Simulation summary

r²SCAN ΔSCF on HSE06 geometries gives an O atom (bonded to 3 Al at 1.77 to 1.84 Å; 3.3 Å into the amorphous Al2O3 from the interface at the N face (000-1) of GaN) in a stack of Al2O3 on GaN(0001) (remark: atoms' shifts narrowly missed their lab check; one small model of the interface; the glass has partly ordered) an O 1s core-level shift with respect to the mean binding energy in the a-Al₂O₃ interior of -0.38 eV.